- Cu4Cd2Si2Te3Se5 (space group Cm): PET-MAD-S 1.6 (machine-learned potential) ΔH_f -0.28 eV/atom
- Pt5 Sn1 (space group #65): hybrid DFT (HSE06) (remark: doubtful: it includes the strain energy of another functional's geometry) ΔH_f -0.34 eV/atom
- Ag2 Ca1 S4 Sn1 (space group #121): DFT (PBEsol) ΔH_f -0.70 eV/atom
- Cs1 F6 La1 Pb1 (space group #150): DFT (r2SCAN) ΔH_f -3.51 eV/atom
- Si1 Ta1 W1 (space group #46): DFT (PBEsol) ΔH_f -0.39 eV/atom
- Cd2 N3 Ta1 (space group #12): PET-OMAD-S (machine-learned potential) ΔH_f -0.23 eV/atom
- RhAsTe (space group P213): DFT (PBEsol) ΔH_f -0.53 eV/atom
- IrCo8 (space group I4/mmm): DFT (r2SCAN) ΔH_f -0.01 eV/atom
- Ga2 Gd1 Pd2 Si1 (space group #65): DFT (r2SCAN) ΔH_f -0.74 eV/atom
- Sc3PdGa2 (space group P4/mmm): hybrid DFT (HSE06) (remark: doubtful: it includes the strain energy of another functional's geometry) ΔH_f -0.80 eV/atom
- Ag3 Cd2 Ge2 Li1 Se6 Te2 (space group #1): DFT (r2SCAN) ΔH_f -0.45 eV/atom
- Rh2 Sc1 Zr1 (space group #225): DFT (PBEsol) ΔH_f -0.88 eV/atom
- Al3 Ga1 Mg2 Te8 (space group #5): revTPSS (remark: doubtful: it includes the strain energy of another functional's geometry) ΔH_f -0.54 eV/atom
- Mg4 O8 Ti1 Zr1 (space group #2): TM (remark: doubtful: it includes the strain energy of another functional's geometry) ΔH_f -2.93 eV/atom
- BeCdSe2 (space group I-42d): PET-OMat-S (machine-learned potential) ΔH_f -0.68 eV/atom
- Ag5 Au1 Ge2 (space group #38): r²SCAN-L (remark: doubtful: it includes the strain energy of another functional's geometry) ΔH_f 0.14 eV/atom
- Ag1 Ir1 O6 Pd2 (space group #146): DFT (LDA) (remark: doubtful: it includes the strain energy of another functional's geometry) ΔH_f -0.71 eV/atom
- In1 Sb2 Te4 (space group #166): MS-PBEl (remark: doubtful: it includes the strain energy of another functional's geometry) ΔH_f -0.15 eV/atom
- Ag8 Ca1 Ge6 Sc2 Sr3 (space group #42): DFT (r2SCAN) ΔH_f -0.35 eV/atom
- Hf1 O8 Sn3 (space group #3): TPSS (remark: doubtful: it includes the strain energy of another functional's geometry) ΔH_f -2.16 eV/atom
- Ga9 Sr1 Zn3 (space group #12): optPBE-vdW (remark: doubtful: it includes the strain energy of another functional's geometry) ΔH_f -0.08 eV/atom
- Al1 Rh3 Zn2 (space group #65): hybrid DFT (HSE06) (remark: doubtful: it includes the strain energy of another functional's geometry) ΔH_f -0.87 eV/atom
- Pb1 Sr5 Te6 (space group #162): DFT (r2SCAN) ΔH_f -1.72 eV/atom
- CaGa4 (space group I4/mmm): BEEF-vdW (remark: doubtful: it includes the strain energy of another functional's geometry) ΔH_f -0.33 eV/atom
- As3 Bi1 Cl4 Te4 (space group #8): rev-vdW-DF2 (remark: doubtful: it includes the strain energy of another functional's geometry) ΔH_f -0.51 eV/atom
- Ni3 Ru5 (space group #187): DFT (PBEsol) ΔH_f 0.11 eV/atom
- Al4 Ir3 (space group #166): DFT (r2SCAN) ΔH_f -0.92 eV/atom
- As1 C2 Ga1 Ti4 (space group #187): DFT (r2SCAN) ΔH_f -0.95 eV/atom
- Ir4In3Sn3 (space group P2/m): DFT (r2SCAN) ΔH_f -0.23 eV/atom
- Co1 Ni1 Pt2 (space group #25): DFT (LDA) (remark: doubtful: it includes the strain energy of another functional's geometry) ΔH_f 0.00 eV/atom
- ZrSe2 (space group Fd-3m): DFT (LDA) (remark: doubtful: it includes the strain energy of another functional's geometry) ΔH_f -1.30 eV/atom
- Mg4 Pt1 Sn1 (space group #166): DFT (LDA) (remark: doubtful: it includes the strain energy of another functional's geometry) ΔH_f -0.38 eV/atom